First-principles data

| formula | symmetry | method | result |
|---|---|---|---|
| RbBiS2 | R-3m | r²SCAN | density 5.16 g/cm³; E_compound − E_competing phases -59 meV/atom; atomisation energy per atom 3.14 eV atom⁻¹ |
| MnOF | P2₁/c, no. 14 | r2SCAN+U | density 4.31 g/cm³; E_compound − E_competing phases 58 meV/atom |